Simulation summary

r²SCAN predicts that Ba5In5Sn (P-6m2) has a N(EF) including spin-orbit coupling of 0.34 per eV per atom.
r²SCAN predicts that Hf2Ni3IrSi4 (P-4m2) has a ΔHf of -0.81 eV atom⁻¹.
r²SCAN gives Ag6InGa2 (P-1) an average Bader volume of Ag of 18.3 Å^3, an average Bader volume of In of 19.5 Å^3 and an average Bader volume of Ga of 15.8 Å^3.
r²SCAN predicts that Hf3Rh2Pd2 (C2/m) has an interband imaginary permittivity ε″ at 3 eV of 18 and an interband imaginary permittivity ε″ at 5 eV of 14.
r²SCAN predicts that Ba3Au4Zn2In2 (P-3m1) has a N(EF) including spin-orbit coupling of 0.56 per eV per atom.
r²SCAN gives Mg2InAl (Pmmm) an average QTAIM charge of Mg of 1.46 e, an average QTAIM charge of In of -1.49 e and an average QTAIM charge of Al of -1.43 e.
r2SCAN+U gives Rb2LiMoF6 (Fm-3m) a ΔHf of -3.04 eV atom⁻¹.
r2SCAN+U predicts that Fe3Cr2Ti(PO4)6 (P1) has a VBM offset between the two spin channels of 2.41 eV and an opposite-spin conduction band edge above the CBM of 0.30 eV.
r2SCAN+rVV10 predicts that NbP2Se6 (P1) has an average Bader volume of Nb of 14.6 Å^3, an average Bader volume of P of 15.0 Å^3 and an average Bader volume of Se of 31.1 Å^3.
r²SCAN gives Pd2PtCu4 (Immm) an interband imaginary permittivity ε″ at 0.5 eV of 88, an interband imaginary permittivity ε″ at 0.75 eV of 50, an interband imaginary permittivity ε″ at 1 eV of 38, an interband imaginary permittivity ε″ at 1.25 eV of 30, an interband imaginary permittivity ε″ at 1.5 eV of 25 and an interband imaginary permittivity ε″ at 2 eV of 19.
r²SCAN gives Ba3Si4 (P42/mnm) an E_hull of 0.0 meV per atom, a cohesion energy of 4.05 eV atom⁻¹ and a mass density of 3.97 g/cm³.
r2SCAN+U gives Ba2Zn2Ga2Cr7Sn2O22 (P-3m1) a zz component of the Sn electric-field-gradient tensor in its principal axis system of 1.69 ×10²¹ V/m² and a Sn quadrupolar asymmetry parameter ηQ of 0.00.
r²SCAN gives Au3Sn2Si (C2/c) a L* (CIELAB colour) of 83, an a* (CIELAB colour) of -1, a b* of 5 and a chroma (C*ab) of 5.
r2SCAN+rVV10 predicts that KLiTiTe3 (P21/m) has an energy separation between the two highest valence bands of 0.11 eV.
r²SCAN gives Sc2SiSe (P4/mmm) a shear modulus G of 50.4 GPa, a modulus of elasticity in tension of 126 GPa, a Poisson's ratio ν of 0.25, a mass density of 4.01 g/cm³, a bulk modulus of 85.5 GPa and a universal anisotropic index of 1.1.
r²SCAN gives SrLa2SnO6 (R3) an elastic stiffness constant C11 of 215 GPa, an elastic stiffness constant C12 of 115 GPa, an elastic stiffness constant C13 of 70.6 GPa, an elastic stiffness constant C33 of 104 GPa, an elastic stiffness constant C44 of 49.0 GPa and an elastic stiffness constant C14 of -2.2 GPa.